Calculated properties

At the DFT-HSE06 level, MoZn5 (Cmmm) shows a formation energy of 0.03 eV/atom.

At the DFT (LDA) level, Ga3AlAsSb2P (Pm) shows a formation energy of -0.24 eV/atom.

According to r2SCAN+D3(BJ), B2 RhAl (+2% strain along the [110] axis, no transverse cell relaxation) has a density of states within about 0.2 eV of the Fermi level of 0.274 states/eV per atom, a mean Fermi velocity of 5.687 10⁵ m/s, an energy relative to the unstrained cell of 6.003 meV/atom and a uniaxial stress, positive in tension of 7.245 GPa.

At the DFT (LDA) level, PtSeSO8 (Cm) (-0.8% equibiaxial strain in (010)) shows a calculated smallest direct gap of 1.866 eV.